With DD-PBE0, we obtain for H interstitial in amorphous In-Zn-O (In:Zn = 1:5) (remark: a learned potential made the glass; the activation energy is too high, to judge by measurements) a sample-to-sample standard deviation of the long-range migration barrier out of the deepest site, charge state +1 of 0.12 eV. With HSE06 (relaxed in HSE06), we obtain for O-site vacancy in 3:1 In:Ga amorphous oxide (cation atomic ratio) (remark: a learned potential made the glass; not checked against measurements) a sample-to-sample standard deviation of the long-range migration barrier out of the deepest site, charge state +2 of 0.23 eV. With HSE06, we obtain for interstitial H in a non-crystalline In-Ga-Zn mixed oxide (In:Ga:Zn = 1:1:2 by moles of metal) (remark: a learned potential made the glass; the activation energy is too high, to judge by measurements) a sample-to-sample standard deviation of the long-range migration barrier out of the deepest site, charge state +1 of 0.16 eV. With DD-PBE0, we obtain for interstitial H in a non-crystalline In-Ga-Zn mixed oxide (In:Ga:Zn = 1:1:4 by moles of metal) (remark: a learned potential made the glass; the activation energy is too high, to judge by measurements) a sample-to-sample standard deviation of the long-range migration barrier out of the deepest site, charge state +1 of 0.12 eV.